First-principles data

Crystal; System; Theory; Remark; Initial-state In 1s binding-energy shift (relative to its element's mean in the defect-free film) [eV]; Initial-state In 1s binding-energy shift (relative to the same atom without the defect) [eV]
underdense amorphous InGaZnO4 of density 4.75 g/cm³; "In atom (bonded to 5 O; 2.99 Å from the defect) at interstitial H (charge -1; as H on metal; nearest metals In at 1.7 Å, In at 3.0 Å, Ga at 3.2 Å, In at 3.3 Å and Zn at 3.6 Å)"; DFT (r2SCAN); "not checked against measurements; a learned potential made the glass; usually not the lowest form at this charge; without the cell's charged background, about 0.2 eV higher per unit of positive charge; with the core hole its sign may differ"; -0.07; -0.16